Calculated properties

PBEsol on r2SCAN geometries gives substitutional Ge in hexagonal Zr (space group P63/mmc, No. 194) (remark: not checked against measurements) a solution energy (against bulk Ge) of -1.28 eV. r2SCAN on HSE06 geometries predicts that Ti on Hf's site next to interstitial O in HfO2 (space group Pca21) (charge -1, spin 1/2, about C1 symmetry, nucleus: O with 2 Hf at 2.02 to 2.10 Å and 1 Ti at 2.14 Å, 4.0 Å from the atom with the most spin) (remark: this charge is never the stable one; the electron may be partly the host's own) has a quadrupole coupling eQVzz/h of ¹⁷O of 2.30 MHz and a net spin on the atom (in its Voronoi cell) of 0.042 electrons. HISS gives an O-vacancy defect with H and F added, near the a-SiO2/a-InGaZnO4 heterointerface (in the amorphous InGaZnO4, 6.4 Å away from interface 1) (remark: one site in one model; shallow levels aren't counted) a stable charge across the gap of amorphous InGaZnO4 of 2 e. optB86b-vdW on r2SCAN geometries predicts that Fe_i diffusion in tetragonal Ta4N5 (space group I4/m, No. 87) (remark: not checked against measurements; a lower path may be missing) has a migration barrier (in all three dimensions) of 4.57 eV and a solution energy at the highest saddle (against bulk Fe) of 6.51 eV. r2SCAN gives monolayer PbS in the SnS structure (optimized after seeding polar displacements) (remark: not checked against measurements; it has no polar well) a valence band maximum relative to the vacuum above of -4.633 eV and a conduction band minimum relative to the vacuum above of -2.518 eV. HISS gives a near-interface C_O defect in a-Al2O3/In2O3(001) (bixbyite) (in the amorphous Al2O3, 0.4 Å away from interface 1) (remark: one site in one model; one charge is only metastable; includes a wider rearrangement of the stack; the same calculation in HSE06 missed its lab check) a transition level above valence band of bixbyite In2O3 (+4/+3) of 3.86 eV and a transition level above valence band of bixbyite In2O3 (+1/0) of 3.89 eV. r2SCAN predicts that a Ga atom (bonded to 4 O; to 5 O without the defect; 2.84 Å from the defect) at interstitial H (charge -1; as a hydroxyl; nearest metals Ga at 2.4 Å, In at 2.6 Å, Ga at 2.7 Å, Ga at 2.8 Å and Ga at 3.1 Å) in a-InGaO (In:Ga = 1:2) (remark: not checked against measurements; a learned potential made the glass; metals trap two of the electrons, and in HSE06 such forms are almost never as stable as charge +1; includes a lasting rearrangement of the glass; without the cell's charged background, about 0.2 eV higher per unit of positive charge; with the core hole its sign may differ) has an initial-state Ga 1s binding-energy shift (relative to its element's mean in the defect-free film) of 0.29 eV and an initial-state Ga 1s binding-energy shift (relative to the same atom without the defect) of 0.38 eV. DD-RSH-CAM gives Pd on Al's site in YAG (Y3Al5O12) (space group Ia-3d) (on the 16a site with 6 O neighbours at a mean 1.92 Å) (remark: less sure for a partly filled d or f shell; the host's gap may be too wide) a transition level above valence band (-2/-3) of 7.26 eV and a transition level below conduction band (-2/-3) of 0.82 eV. HSE06 predicts that a N dopant on an O site neighboring Cu at an interstitial site in alpha-Al2O3 (space group R-3c, No. 167) (charge +3, spin 3/2, about C1 symmetry, nucleus: N with 1 Cu at 1.93 Å and 4 Al at 1.96 to 2.27 Å, part of the defect and with the most spin) has a principal ¹⁴N hyperfine value (smallest in size) of -8.69 MHz, a principal ¹⁴N hyperfine value (middle in size) of 10.2 MHz, a principal ¹⁴N hyperfine value (largest in size) of 28.5 MHz and a core-polarization part of the isotropic ¹⁴N hyperfine coupling of -18.1 MHz. HSE06 on r2SCAN geometries gives an In atom (bonded to 5 O; 2.81 Å from the defect) at interstitial H (charge +1; as a hydroxyl; nearest metals Ga at 2.4 Å, Ga at 2.4 Å, Zn at 2.6 Å, Zn at 2.7 Å and In at 2.8 Å) in a-InGaZnO (In:Ga:Zn = 1:2:1) (remark: such values missed their lab check, which had only other elements; a learned potential made the glass) a quadrupole coupling C_Q of ¹¹⁵In of -129 MHz. rev-vdW-DF2 predicts that the band of the Si-O stretch of OH bonded to Si (3 modes per cell) at the reacting site after the step O-HfCl3* + MeNH2 → O-HfCl2(NHMe)* + HCl (earlier: HfCl4 binds at O-H and loses Cl as HCl) on hydroxylated α-cristobalite SiO2(101) (single silanols, 4.9 OH/nm²) (1.6 nm² per periodic cell) (remark: such values missed their lab check in r2SCAN+rVV10; the product may have lower forms) has a harmonic wavenumber (intensity-weighted mean) of 935 cm-1. ωB97M-V/SMD//B3LYP-D4 gives the first intermediate in the aqueous cleavage of the Zr-O bond of Zr(OH)2F-OZr(OH)3 (a cluster model of ZrO2) by H3PO4 (3 further explicit waters, etchant at 1 mol/L, a path on which the metal first binds the new group; at this point: with the bond whole and a new group other than water on the metal) a Zr-O Wiberg bond order (bond to the leaving group) of 0.92, an intrinsic atomic orbital charge on the central Zr of 1.75 e and an intrinsic atomic orbital charge on the leaving O of -0.80 e.